Computed values

[PBEsol] (110) RhSn2 surface (space group Fm-3m), film 11.2 angstroms in thickness: electron work function = 4.53 eV
[PBEsol] (10-10) Ba2Au6Ge3 surface (space group P-62m), film 20.5 angstroms in thickness: electron work function = 3.25 eV
[r2SCAN] ZrGaSe (space group P4/nmm), (100) surface, 7.3 Å film: electron work function = 4.41 eV
[HSE06] (101) Ta5Pd surface (space group P4/mmm), film 12.4 angstroms in thickness: electron work function = 3.63 eV